| Compound | Case | Functional | Work function [eV] |
|---|---|---|---|
| YIr2O6 | (11-20) film, about 10 Å thick (on the ordered crystal's own axes), with N for the outermost O | MS-B86bl | 5.60 |